Calculated properties

When BiSbSeTe2 (Cm) is calculated with DFT (LDA), the ΔE relative to the C2/m ordered structure (56% unlike pairs) is 0.936 meV atom⁻¹. When BiSbTe₃ (No. 8) is calculated with MACE-MPA-0+D3(BJ) (machine-learned potential), the ΔE relative to the C2/m ordered structure (56% unlike pairs) is -1.993 meV atom⁻¹.